Computed values

Compound, Symmetry, Case, lab value, Theory, Remark, Highest-frequency Γ mode without LO–TO splitting [cm^-1]
Ta2Co3Cu, R-3m, "[0001], [1-100] shear strain component = +6.75%", -, DFT-PBEsol, without LO-TO splitting, 415
beta-tin, I41/amd, +1% isotropic strain within the (110) plane, "unstrained Sn (β-Sn, I41/amd): highest zone-centre phonon = 132.5 cm⁻¹ (Γ5 mode, neutron scattering)", DFT-HSE06, without LO-TO splitting, 125